DFT results

[strained cells' levels (r²SCAN, without spin-orbit coupling)] AgHg2AlSe4 in I-42m: electrons' deformation potential = 4.7 eV
[strained cells' levels (r²SCAN, without spin-orbit coupling)] Bi2TeS2 in R-3m: electrons' deformation potential = 3.1 eV
[strained cells' levels (r²SCAN, without spin-orbit coupling)] Lu2WO6 in P2/c: electrons' deformation potential = 0.8 eV
[strained cells' levels (r²SCAN, without spin-orbit coupling)] defect chalcopyrite HgIn2Te4: electrons' deformation potential = 3.6 eV
[strained cells' levels (r²SCAN, without spin-orbit coupling)] Rb2WO4 in C2/m: electrons' deformation potential = 1.4 eV
[strained cells' levels (r²SCAN, without spin-orbit coupling)] ordered GaSb0.25As0.75 in P-43m: electrons' deformation potential = 5.9 eV
[strained cells' levels (r²SCAN, without spin-orbit coupling)] ScAlCO in P63mc: electrons' deformation potential = 2.2 eV
[strained cells' levels (r²SCAN, without spin-orbit coupling)] GaO in Imm2: electrons' deformation potential = 7.3 eV
[strained cells' levels (r²SCAN, without spin-orbit coupling)] NaMg4P3 in R-3m: electrons' deformation potential = 3.5 eV
[strained cells' levels (r²SCAN, without spin-orbit coupling)] Ta2Te9 in P-1: electrons' deformation potential = 1.3 eV
[strained cells' levels (r²SCAN, without spin-orbit coupling)] ordered Mg0.5Cd0.5O in Pna21, temperature: 900, bands: hse06, carriers: electrons, doping: 19: electrons' deformation potential = 1.2 eV
[strained cells' levels (r²SCAN, without spin-orbit coupling)] AgZnInSe3 in Cm: electrons' deformation potential = 4.6 eV